r2SCAN with spin-orbit coupling run on hexagonal ZnLiSb finished: linear coefficient of the conduction edge's spin splitting in r2SCAN = 0.40 eV Å, linear coefficient of the valence edge's spin splitting in r2SCAN = 0.82 eV Å, valley splitting of the valence edge in r2SCAN = 0.000 meV